Calculated properties

Ca3S2Br2 in R-3m / a calculation of masses (PBEsol's bands fitted to HSE06's, without spin-orbit coupling) (remark: or more) / HSE06 electron effective mass along the heaviest direction: 50 m0